Computed values

We ran r2SCAN on HSE06 geometries on N on the O site (NO) in rutile SnO<sub>2</sub> (charge +3, spin 1, about C1 symmetry, nucleus: Sn with 5 O at 1.97 to 2.07 Å, 2.56 Å from the atom with the most spin) (remark: this charge is never the stable one; the isotropic part lacks core polarization) and found that its a<sub>iso</sub>(¹¹⁹Sn) is 68.3 MHz and its anisotropic ¹¹⁹Sn hyperfine coupling constant b (A∥ = a + 2b) is -5.30 MHz.